First-principles data

monoclinic zirconia, Mg incorporated on the Zr sublattice paired with F incorporated on the O sublattice (Mg_Zr–F_O), charge -1, on the O site with 3 Zr at 2.05 to 2.16 Å, atom: O with 2 Zr at 1.98 to 2.10 Å and 1 Mg at 2.02 Å, 2.0 Å from the defect; PBEsol ΔSCF on r²SCAN geometries (remark: such values missed their lab check); O 1s core-level shift relative to the same site in the perfect crystal -0.58 eV; O 1s binding energy minus its site-averaged value in the defect-free lattice -0.80 eV
α-cristobalite SiO2(101) slab with 4.9 single Si–OH groups per square nanometer of surface, reaction O-AlMe2* + MeNH2 → O-AlMe(NHMe)* + CH4 (co-reactant's ligand exchange; following O-H* + AlMe3 → O-AlMe2* + CH4; the grafted Al is bonded to one O and one OH of the surface), cell area 1.63 nm²; rev-vdW-DF2//r²SCAN+rVV10 (remark: not checked against measurements); net energy change from isolated reactants to isolated products at the most favorable site examined -1.27 eV; ΔE (separated reactants → adsorbed products, before desorption) -0.55 eV